Computed values

Bi4N3F3 (space group C2/m) / DFT (PBEsol) / formation energy per atom: -0.60 eV/atom
Pb4As (space group I4/mmm) / MACE-MPA-0 (machine-learned potential) / formation energy per atom: 0.05 eV/atom